First-principles data

Sc2NiAg [P4/mmm] by r²SCAN → superconducting gap parameter Δ 0.12 meV, London penetration depth λ_L 43 nm, coherence length in the superconducting state 630 nm, electronic specific heat coefficient γ including electron-phonon enhancement 10 mJ/(K² mol of formula units), D(E_F) including both spins 0.71 per eV per atom, plasma frequency 5.6 eV
Mg2Ga2Se2S3 [#164], at 300 K by r²SCAN+rVV10 → lattice thermal conductivity along the a axis 11 W/(m·K), lattice thermal conductivity along [010] 11 W/(m·K), LTC along the c-axis 1.1 W/(m·K)